Simulation summary

crystal  symmetry  case  functional  remark  result
zirconium (Zr)  P6<sub>3</sub>/mmc, no. 194  under (0001)[2-1-10] shear, all other stress components relaxed  GGA-PBEsol  -  shear component of the Cauchy stress at an imposed shear strain of 15.2% 2.37 GPa; shear component of the Cauchy stress at an imposed shear strain of 17.5% 2.32 GPa; shear component of the Cauchy stress at an imposed shear strain of 21% 2.00 GPa
ruthenium monosilicide (RuSi)  Pm-3m, no. 221  under (112)[11-1] shear, all other stress components relaxed  r²SCAN  past the first instability in r2SCAN  shear component of the Cauchy stress at an imposed shear strain of 14% 16.4 GPa; shear component of the Cauchy stress at an imposed shear strain of 17.5% 18.3 GPa; shear component of the Cauchy stress at an imposed shear strain of 21% 19.3 GPa; shear component of the Cauchy stress at an imposed shear strain of 24.5% 19.7 GPa; shear component of the Cauchy stress at an imposed shear strain of 28% 19.4 GPa; shear component of the Cauchy stress at an imposed shear strain of 31.5% 18.7 GPa
nickel monogermanide (NiGe)  Pnma, no. 62  MnP structure with b < a < c, sheared on the (010) plane in the [001] direction, remaining stresses relaxed to zero  RPBE  -  shear component of the Cauchy stress at an imposed shear strain of 1.4% 0.96 GPa; shear component of the Cauchy stress at an imposed shear strain of 3.5% 2.30 GPa; shear component of the Cauchy stress at an imposed shear strain of 7% 3.98 GPa; shear component of the Cauchy stress at an imposed shear strain of 8.8% 4.39 GPa; shear component of the Cauchy stress at an imposed shear strain of 10.5% 4.57 GPa; shear component of the Cauchy stress at an imposed shear strain of 11% 4.55 GPa
TaAl3  I4/mmm  D022 structure, in shear on (110) along [1-11], other stresses relaxed  GGA-PBEsol  -  shear component of the Cauchy stress at an imposed shear strain of 1.4% 1.38 GPa; shear component of the Cauchy stress at an imposed shear strain of 3.5% 3.43 GPa; shear component of the Cauchy stress at an imposed shear strain of 7% 6.68 GPa; shear component of the Cauchy stress at an imposed shear strain of 10.5% 9.54 GPa; shear component of the Cauchy stress at an imposed shear strain of 14% 11.7 GPa; shear component of the Cauchy stress at an imposed shear strain of 17.5% 13.1 GPa
niobium trialuminide (NbAl<sub>3</sub>)  I4/mmm, no. 139  D0₂₂, (010)[100] shear, other stress components relaxed  GGA-PBEsol  -  shear component of the Cauchy stress at an imposed shear strain of 21% 23.5 GPa; shear component of the Cauchy stress at an imposed shear strain of 24.5% 24.9 GPa; shear component of the Cauchy stress at an imposed shear strain of 26% 25.0 GPa; shear component of the Cauchy stress at an imposed shear strain of 28% 24.8 GPa; shear component of the Cauchy stress at an imposed shear strain of 31.5% 22.9 GPa
NiAl3  Pnma  cementite-type structure, axes c < a < b, in shear on (010) along [001], other stresses relaxed  r²SCAN  -  shear component of the Cauchy stress at an imposed shear strain of 1.4% 1.27 GPa; shear component of the Cauchy stress at an imposed shear strain of 3.5% 3.15 GPa; shear component of the Cauchy stress at an imposed shear strain of 7% 5.89 GPa; shear component of the Cauchy stress at an imposed shear strain of 10.5% 7.71 GPa; shear component of the Cauchy stress at an imposed shear strain of 14% 8.93 GPa; shear component of the Cauchy stress at an imposed shear strain of 15.8% 9.20 GPa
Ru  Fm-3m  in shear on (001) along [110], other stresses relaxed  r²SCAN  -  shear component of the Cauchy stress at an imposed shear strain of 1.4% 3.58 GPa; shear component of the Cauchy stress at an imposed shear strain of 3.5% 8.97 GPa
Ti<sub>2</sub>AlC  P6<sub>3</sub>/mmc, no. 194  MAX phase, (10-10)[-12-10] shear, other stresses relaxed  GGA-PBEsol  -  shear component of the Cauchy stress at an imposed shear strain of 20% 18.6 GPa; shear component of the Cauchy stress at an imposed shear strain of 21% 18.5 GPa; shear component of the Cauchy stress at an imposed shear strain of 22.8% 18.1 GPa; shear component of the Cauchy stress at an imposed shear strain of 24.5% 17.0 GPa
pentatungsten trisilicide (W<sub>5</sub>Si<sub>3</sub>)  I4/mcm, no. 140  W<sub>5</sub>Si<sub>3</sub>-type, (010)[001] shear, other stress components relaxed  RPBE  -  shear component of the Cauchy stress at an imposed shear strain of 21% 15.9 GPa; shear component of the Cauchy stress at an imposed shear strain of 22.8% 15.9 GPa; shear component of the Cauchy stress at an imposed shear strain of 24.5% 15.9 GPa; shear component of the Cauchy stress at an imposed shear strain of 28% 15.6 GPa; shear component of the Cauchy stress at an imposed shear strain of 31.5% 15.4 GPa
palladium monosilicide (PdSi)  Pnma, no. 62  MnP structure with b < a < c, sheared on the (001) plane in the [010] direction, remaining stresses relaxed to zero  GGA-PBEsol  -  shear component of the Cauchy stress at an imposed shear strain of 1.4% 1.21 GPa; shear component of the Cauchy stress at an imposed shear strain of 3.5% 3.00 GPa; shear component of the Cauchy stress at an imposed shear strain of 7% 5.69 GPa; shear component of the Cauchy stress at an imposed shear strain of 10.5% 7.19 GPa
hafnium metal (Hf)  P6<sub>3</sub>/mmc, no. 194  under (0001)[1-100] shear, all other stress components relaxed  r²SCAN  -  shear component of the Cauchy stress at an imposed shear strain of 1.4% 0.87 GPa; shear component of the Cauchy stress at an imposed shear strain of 3.5% 2.16 GPa; shear component of the Cauchy stress at an imposed shear strain of 7% 4.12 GPa; shear component of the Cauchy stress at an imposed shear strain of 10.5% 5.62 GPa; shear component of the Cauchy stress at an imposed shear strain of 12.2% 6.11 GPa; shear component of the Cauchy stress at an imposed shear strain of 14% 6.43 GPa
vanadium trialuminide (VAl<sub>3</sub>)  I4/mmm, no. 139  D0₂₂, (010)[100] shear, other stress components relaxed  r²SCAN  -  shear component of the Cauchy stress at an imposed shear strain of 1.4% 2.09 GPa; shear component of the Cauchy stress at an imposed shear strain of 3.5% 5.19 GPa; shear component of the Cauchy stress at an imposed shear strain of 7% 10.1 GPa; shear component of the Cauchy stress at an imposed shear strain of 10.5% 14.7 GPa; shear component of the Cauchy stress at an imposed shear strain of 14% 18.6 GPa; shear component of the Cauchy stress at an imposed shear strain of 17.5% 21.9 GPa
germanium (Ge)  Fd-3m, no. 227  ordered alloy formed by replacing 1 out of every 16 Ge atoms with As, charge-neutral Ge<sub>15</sub>As cell with F-43m symmetry, sheared on the (111) plane in the [11-2] direction, remaining stresses relaxed to zero  GGA-PBEsol  -  shear component of the Cauchy stress at an imposed shear strain of 21% 3.62 GPa; shear component of the Cauchy stress at an imposed shear strain of 24.5% 3.88 GPa; shear component of the Cauchy stress at an imposed shear strain of 28% 3.96 GPa; shear component of the Cauchy stress at an imposed shear strain of 29.8% 3.86 GPa; shear component of the Cauchy stress at an imposed shear strain of 31.5% 3.78 GPa
pentamolybdenum trisilicide (Mo<sub>5</sub>Si<sub>3</sub>)  I4/mcm, no. 140  W<sub>5</sub>Si<sub>3</sub>-type, (010)[001] shear, other stress components relaxed  r²SCAN  -  shear component of the Cauchy stress at an imposed shear strain of 21% 17.0 GPa; shear component of the Cauchy stress at an imposed shear strain of 24.5% 17.3 GPa; shear component of the Cauchy stress at an imposed shear strain of 28% 17.0 GPa; shear component of the Cauchy stress at an imposed shear strain of 31.5% 14.9 GPa